Simulation summary

compound  space group  case  theory  remark  result  measured
orthorhombic Ti5Ge  #65  -  r2SCAN+D3(BJ)-ATM+SOC  -  near-Fermi-level density of states (DOS, window half-width ≈ 0.4 eV) 1.122 states/eV per atom  -
monoclinic Ti8Ir2Ga  #12  (100) facet, 11.3-Å-thick slab  r2SCAN  -  mean nearest-neighbour distance 2.580 Å; distance between the top and bottom atomic planes of the slab 10.14 Å; minimum interatomic distance 2.410 Å  -
orthorhombic ScPdCu2Ni2  #44  -  MS2  doubtful: it includes the strain energy of another functional's geometry  energy of mixing ΔE_mix (reference states: ScPdNi4 and ScPdCu4, both in space group F-43m) -2.506 meV atom⁻¹  -
tetragonal Mg5Sc4  #139  -  PET-OMAD-S (machine-learned potential)  -  elastic stiffness c11 83.19 GPa; elastic stiffness c12 1.58 GPa; elastic stiffness c13 35.42 GPa; elastic stiffness c33 66.42 GPa; elastic stiffness c44 41.21 GPa  -
orthorhombic copper zinc silicon sulfide  -  C substitutional on Si, site fraction 1/4  HSE06  -  substitutional energy 4.4 eV  -
KNaH2  P4/mmm  -  r2SCAN+D3(BJ)  -  θ_D from elastic constants 403.3 K  -
SrCa2Pd2  P4/mbm  Pt substituting for Pd, 1 in 12  PBEsol  -  near-Fermi-level density of states (DOS, window half-width ≈ 0.4 eV) 0.430 states/eV per atom  -
6H-zinc sulfide  -  Ta substitutional on Zn (site 3 of 3), site fraction 1/18  PBEsol  doubtful: the moment doesn't fit the electron count, so bands are partly filled on this k-mesh  calculated widest DOS gap near the Fermi level E_F 1.720 eV; calculated highest occupied to lowest unoccupied eigenvalue gap 0.000 eV  undoped ZnS (6H, P63mc): band gap = 3.84 eV
monoclinic Cd8Se7Te  #6  neutral Se-on-Cd antisite (site 5 of 6), 32 atoms per supercell, pure elements as reference  vdW-DF-cx  doubtful: it includes the strain energy of another functional's geometry  formation energy E_f 2.7 eV  -
Ti2VMoC4  R3m  (11-20) surface, 4.5 Å film  HSE06  -  E_vac − E_F 4.1 eV  -
orthorhombic SnSiO4  #65  -  HISS  -  calculated widest DOS gap near the Fermi level E_F 5.528 eV; calculated highest occupied to lowest unoccupied eigenvalue gap 5.528 eV  -
tetragonal nickel aluminate (NiAl2O4)  #141  B substitutional on Ni, site fraction 1/4  PBEsol  -  a-axis length 5.596 Å; length of lattice vector c 8.061 Å; avg. dopant–NN distance (4 neighbors) 1.579 Å; per-atom volume change ΔV/V_0 -3.902 %  -
rhombohedral W4Mo4Si12GeC19  #160  -  rVV10  -  near-Fermi-level density of states (DOS, window half-width ≈ 0.4 eV) 0.384 states/eV per atom  -
La2Rh3PdGa4  C222  -  HSE06  -  near-Fermi-level density of states (DOS, window half-width ≈ 0.4 eV) 0.510 states/eV per atom  -
tetragonal B3N2P  #119  (100) facet, 6.9-Å-thick slab  PBEsol  -  calculated VBM–CBM gap 0.0 eV  -
HfZr3S8  R-3m  sheet, 2 layers  r2SCAN+D3(BJ)  -  cleavage energy E_cl 0.3 J/m^2  -